With PBEsol, we obtain for Na2PdC2 (P-3m1) (at 10 GPa) a conduction-band effective mass of 0.17 m_0. Calculations on PbAg2ZrTe4 (Cmm2, no. 35) with PBE yield a conduction-band effective mass of 1.61 m_0. With AM05, we obtain for ordered In0.25Sc0.5Al0.25N (P-4m2, no. 115) ((001)-plane biaxial strain: +1.5%, cell clamped out of plane) a conduction-band effective mass of 0.30 m_0. Calculations on ordered Al0.25Ga0.75N (P3m1, no. 156) ([11-20] axis strained uniaxially by -0.75%) with PBEsol yield a conduction-band effective mass of 0.20 m_0. Calculations on BiCl (C2/m, no. 12) with r²SCAN+D3(BJ) yield a conduction-band effective mass of 0.21 m_0. Calculations on Mg3ScGaO6 (R3m) with PBEsol yield a conduction-band effective mass of 0.47 m_0. With mBJ, we obtain for SnSi2O6 (C2) (on the lattice of GeSi2O6) a conduction-band effective mass of 0.71 m_0. With RPBE, we obtain for LiSbS2 (R-3m, no. 166) a conduction-band effective mass of 0.29 m_0. Calculations on Sr3SeTe2 (P-6m2) with PBEsol+D3(BJ) yield a conduction-band effective mass of 0.47 m_0. With PBE+U, we obtain for Ta3VS10 (Amm2, no. 38) (remark: doubtful) a conduction-band effective mass of 2.53 m_0. Calculations on Sc2GeSiO7 (Cm, no. 8) with LDA yield a conduction-band effective mass of 2.22 m_0. With r2SCAN, we obtain for CsLiSnN2 (P-4m2) (+1% biaxial strain in the (001) plane) a conduction-band effective mass of 0.24 m_0.